First-principles data

The (001) surface of perovskite BaZrS3 [Pnma] (10.6 Å film) was studied in MACE-MPA-0 (machine-learned potential), where its surface energy per unit area equals 0.47 J/m^2.
Within GGA-PBE, a Nb dopant on a Ta site (Nb_Ta) in tantalum molybdenum sulfide TaMoS4 [P-6m2] (1 in 4) is found to have a density of states within about 0.4 eV of the Fermi energy of 0.334 states/eV per atom.
Within GGA-PBE, the (110) surface of orthorhombic CrVO4 [Cmcm] (4.6 Å film) is found to have an ionization potential of 6.65 eV.
Within DFT-LDA, a N dopant on an O site (N_O) (site 3 of 3) in Ruddlesden–Popper Sr3V2O7 [I4/mmm] (14.3% N) (remark: doubtful: the average over energy may be far from the value at the Fermi level itself, and can even change the other way) is found to have a density of states within about 0.4 eV of the Fermi energy of 0.233 states/eV per atom.
Within GGA-PBEsol, Ga2AlP2As [Cm] is found to have a calculated direct gap Eg,dir of 1.574 eV.
TaSiC2 [P3m1] was studied in GGA-PBEsol, where its bulk modulus B0 equals 208 GPa.
Within HSE06@PBE, the (100) face of Ga2S2Se [Imm2] (3.7 Å film) is found to have a calculated bandgap energy of 3.46 eV.
Within DFT-LDA, a Pt dopant on a Fe site (Pt_Fe) in intermetallic Cr3Fe3Ir2 [P-6m2] (1 in 9) is found to have a lattice parameter along the a axis of 5.116 Å, a c-axis lattice parameter of 4.044 Å, an avg. dopant–NN distance (12 neighbors) of 2.571 Å and a volume change per atom of 1.933 %.
Within GGA-PBEsol, the (110) face of NaCl-type CsI (13.5 Å film) is found to have an EA of 1.65 eV. As measured, CsI (Pm-3m) has an electron affinity of 0.1 eV.
Within GLLB-SC, ordered Hg0.125Zn0.875S [Pm] is found to have a conduction-band effective mass of 0.19 m₀.
Within GGA-PBEsol, the (11-20) surface of GeSiCSn [P3m1] (3.7 Å film) is found to have an ionization potential of 4.84 eV.
A nanosheet of copper tin oxide CuSnO2 [P4mm] (3 layers) was studied in PBE+U (remark: doubtful), where its density of states within about 0.2 eV of the Fermi energy equals 0.403 states/eV per atom.
Within GGA-PBE, a Mn dopant on a Ni site (Mn_Ni) in CaF2-type NiSi2 (1 in 8) is found to have a substitution energy of -0.24 eV.
Within PBE0@PBE, the (001) face of scheelite HfGeO4 (7.9 Å film) is found to have a calculated direct gap Eg,dir of 6.300 eV.
Within DFT-LDA, Ta2NbWO8 [Pmmm] is found to have a mean atomic volume of 11.2 Å³ per atom.
Within GGA-PBEsol, the (0001) face of hexagonal Na3Bi [P6_3/mmc] (19.3 Å film) is found to have a surface energy per unit area of 0.27 J/m^2.
Within r2SCAN+rVV10, the (110) face of intermetallic VFe [Pm-3m] (8.0 Å film) (remark: doubtful) is found to have a magnetic moment per atom of 0.17 μB per atom.
Within GGA-PBEsol, Si2GeO6 [C222] (remark: doubtful: the cell and its end members may not have kept one structure) is found to have a mixing enthalpy with respect to P6222 SiO2 and P6222 GeO2 of 3.100 meV per atom.
Within GGA-PBEsol, ordered GaP0.75As0.25 [Amm2] (remark: doubtful) is found to have a static dielectric constant κ of 13.4.
Within GGA-PBEsol, YIn2AlN4 [Cm] is found to have a ρ_calc of 6.978 g/cm3, a mean distance to the closest neighbouring atom of 2.256 Å and a mean In–neighbor distance (6 nearest neighbors) of 2.320 Å.
Within SevenNet-l3i5 (machine-learned potential), the (11-20) face of ordered Mg0.5Zn0.5O [R3m] (6.5 Å film) is found to have a surface energy per unit area of 1.09 J/m^2.
Within GGA-PBEsol, Ti3VCo8Sn4 [Pm-3m] (remark: doubtful) is found to have an enthalpy of formation of -0.35 eV per atom.
Within mBJ, a neutral Sn-on-Si antisite (site 3 of 3) in SnGe2Si3N8 [Pm] (28-atom cell) is found to have a calculated maximum gap around the Fermi energy of 3.326 eV and a calculated occupied-unoccupied gap of 3.326 eV.
Within GGA-PBEsol, the (11-20) face of barium strontium zinc arsenide BaSrZnAs2 [P3m1] (8.7 Å film) is found to have a surface energy per unit area of 0.38 J/m^2.